[HSE] gallium arsenide (GaAs), Si_{As}–Si_{As} pair, charge -1, spin 1/2, about C2v symmetry, nucleus: Ga with 1 Si at 2.38 Å and 3 As at 2.46 to 2.48 Å, 2.38 Å from the atom with the most spin, mean of 4 alike (remark: probably depends on the cell's size; the isotropic part lacks core polarization): smallest-magnitude principal value of the ⁶⁹Ga hyperfine tensor = -28.0 MHz, ⁶⁹Ga principal hyperfine coupling constant (second largest in magnitude) = -28.5 MHz, gallium-69 hyperfine parameter along the principal axis of strongest coupling = -29.9 MHz